DFT results

Task: estimate the r²SCAN+SOC result for Sc6Si2C (space group Fm-3m).
Answer: average DOS within approximately ±0.4 eV of the Fermi level 0.887 states/eV per atom

Q: What does HSE06 hybrid DFT give for a neutral vacancy on the Ga sublattice (V(Ga)) in GaZnIr2 (space group #225) (32-atom cell) (remark: doubtful)?
A: The average DOS within approximately ±0.4 eV of the Fermi level is 0.255 states/eV per atom.